Computed values

GaAlSb2 (space group P-4m2), Y_Ga, ordered alloy, chemical potentials referenced to the elemental phases | rev-vdW-DF2 with HSE06 band edges (remark: not checked against measurements) | formation energy (EF = Eg/2) 0.07 eV | energetically most favorable charge state, Fermi level halfway between VBM and CBM 0.00 e
4H-silicon carbide, native C interstitial neighboring a vanadium-for-Si substitution, 4H polytype, charge 0, spin 1/2, on the quasi-cubic site of Si, about Cs symmetry, nucleus: Si with 4 C at 1.84 to 1.90 Å, 3.13 Å from the atom with the most spin, mean of 2 alike | DD-PBE0 on HSE06 geometries (remark: the isotropic part lacks core polarization) | isotropic hyperfine constant a(²⁹Si) -15.6 MHz | anisotropic ²⁹Si hyperfine constant b (A∥ = a + 2b) -0.78 MHz
platinum dialuminide (PtAl2) (space group Fm-3m), vacancy-mediated Sn diffusion, substitutional on the Al site, paired with V_Al | r²SCAN | Bader atomic charge of tin in the transition-state configuration 0.63 e | transition-state tin magnetic moment 0 μ_B | transition-state relaxation volume 2.9 Å³ | shortest Sn-Pt interatomic distance at the saddle point 2.53 Å | shortest Sn-Al interatomic distance at the saddle point 3.07 Å
2H-phase WSe2 (P63/mmc) with 6.25% substitution of Sb for Se (dopant density 2.0×10²¹ cm⁻³), bulk layered compound, periodic impurities in the neutral charge state, lattice vectors from r2SCAN+rVV10 before doping, SOC off | HSE06 on r2SCAN+rVV10 geometries (remark: this method missed its lab check; the sampled k-points may miss some valleys) | Drude effective mass of the pure host with as many valence-band holes on a homogeneous negative background 0.798 m0 | bare plasma energy of the undoped host with the same number of holes in jellium 1.87 eV
theta-alumina (space group C2/m), H_i–Hf_Al pair, defect charge -1, S = 1/2, Al position (6 × O, d_avg = 1.93 Å), ~Cs point symmetry | PBEsol on HSE06 geometries | total aluminum spin population 0.27 electrons | total hydrogen spin population 0.10 electrons | total hafnium spin population 0.30 electrons | total oxygen spin population 0.33 electrons
outward hopping of atomic H at the Ru(10-11) facet, 1.5 H atoms/nm², from the most stable subsurface site within 2.15 Å of the surface to the most stable surface site, tunneling neglected | rev-vdW-DF2 + harmonic transition-state theory (remark: this method missed its lab check) | log10 of the rate coefficient in 1/s at 200 °C 7.2 | log10 of the rate coefficient in 1/s at 300 °C 8.3 | log10 of the rate coefficient in 1/s at 400 °C 9.0
IGZO (InGaZnO4) (space group P2/m), F_i–Li_Zn pair, Ga and Zn ordered in rows, charge -1, spin 1/2, about C1 symmetry, nucleus: F with 1 Li at 1.80 Å, 1 Ga at 1.87 Å and 1 Zn at 2.13 Å, part of the defect, 2.19 Å from the atom with the most spin | PBEsol on HSE06 geometries (remark: in a test radical the isotropic part was over 25% off the all-electron value) | Fermi contact hyperfine constant for ¹⁹F 49.6 MHz | anisotropic hf coupling A_aniso of ¹⁹F (A∥ = A_iso + 2A_aniso) 166 MHz
beta-gallium oxide (space group C2/m), V_O–C_O pair, 4-fold Ga-coordinated O site (mean distance 2.01 Å) and 3-fold Ga-coordinated O site (mean distance 1.87 Å), total magnetic moment 0 μB for q = +2 and 1 μB for q = +1, metastable configuration for q = +1 | HSE (remark: one charge is never the lowest (negative U)) | generalised configuration coordinate offset ΔQ between the +2 and +1 charge states 9.45 amu^½ Å | largest atomic displacement between the +2 and +1 charge states 1.07 Å
bilayer WSSe in AbA/AbA stacking with the Se planes facing (bottom layer S-W-Se, top layer Se-W-S, read upward), P⊥ = 2 GPa, sites bottom → top, anions uppercase | optB86b-vdW (remark: not checked against measurements; sensitive to the choice of valence shells) | total energy (enthalpy under pressure) referenced to AbA BcB stacking 125.36 meV per unit cell | perpendicular distance between facing atomic planes of neighbouring layers 3.574 Å
hexagonal La2O3 (space group P-3m1), Cr on La's site, net spin 1 μB at charge +2 and 2 μB at charge +1 | HSE (remark: the host also self-traps holes; such energies were too low in their lab check) | vertical optical emission energy, defect to valence band, charge +1 before capture 0.13 eV | vertical valence-band-to-defect transition energy, initial charge +2 2.64 eV
tetragonal (P42/nmc) HfO2 with Na on 6.25% of the cation sites and compensating vacancies on 4.69% of the O sites, stress-free, one quasi-random Hf30Na2O61 cell | r²SCAN (remark: not checked against measurements; the tetragonal cell is distorted, and is tetragonal only on average) | mean optical dielectric constant 4.54
As vacancy near where Al2O3 meets the cation-terminated (001) face of In0.5Ga0.5As, 7.9 Å from interface 1 toward the In0.5Ga0.5As bulk, top cation-terminated (001) In0.5Ga0.5As/Al2O3 boundary, bonds to 2 Ga + 2 In | HSE (remark: one site in one model; one charge is only metastable; not converged with the cell's size; this method missed its lab check) | Fermi level position above the In0.5Ga0.5As VBM where the stable charge state changes between +1 and -1 0.72 eV | conduction band minimum of In0.5Ga0.5As minus the (+1/-1) charge transition level -0.20 eV | (+1/-1) charge transition level above the VBM of amorphous Al2O3 3.13 eV | conduction band minimum of amorphous Al2O3 minus the (+1/-1) charge transition level 2.31 eV | Fermi level position above the In0.5Ga0.5As VBM where the stable charge state changes between 0 and -1 0.68 eV | conduction band minimum of In0.5Ga0.5As minus the (0/-1) charge transition level -0.16 eV
α-cristobalite SiO2(101) with 4.9 single silanols per nm², surface O atom (bonded to Si, and to Sb of the adsorbate; 0.4 Å below the adsorbate-free surface's top heavy atom) beside the adsorbed product of the step O-Sb(NMe2)2* + H2O → O-Sb(NMe2)(OH)* + HNMe2 (earlier: Sb(NMe2)3 binds at O-H and loses NMe2 as HNMe2), coverage 0.61 per nm² | r2SCAN on r2SCAN+rVV10 geometries (remark: the product may have lower forms) | Bader charge on O in the ground state -1.46 e
an extra W atom in amorphous Al3O3N, charge +3, Fermi level at mid-gap, mean over cells' lowest sites | DD-PBE0 on r2SCAN geometries (remark: not checked against measurements; a learned potential made the glass) | formation energy with μ_W set to the energy of an isolated W atom -4.50 eV
bixbyite yttrium oxide, V_Y–Si_Y pair, charge -1, spin 1/2, on the Y site with 6 O at a mean 2.28 Å and the Y site with 6 O at a mean 2.28 Å, about C1 symmetry, nucleus: Y with 6 O at 2.24 to 2.33 Å, 4.96 Å from the atom with the most spin | PBEsol on HSE06 geometries (remark: this charge is never the stable one; the isotropic part lacks core polarization) | A_iso(⁸⁹Y) -0.81 MHz | axial component b of the ⁸⁹Y hyperfine tensor (where A∥ = a + 2b) -0.83 MHz
first transition state in the aqueous oxidation of the Si-Sb bond of Si(OH)3-SbH2 (a cluster model of antimony-doped silicon) by HO2⁻, 3 further explicit waters, etchant at 1 mol/L, multistep oxidation; at this point: Si-O forms | ωB97M-V/SMD//B3LYP-D4 | Wiberg bond index of the Si–Sb bond to the leaving group 0.87 | IAO-derived charge of the silicon center 1.52 e | intrinsic atomic orbital (IAO) charge of the departing antimony 0.07 e | Si-O Wiberg bond order (forming bond) 0.22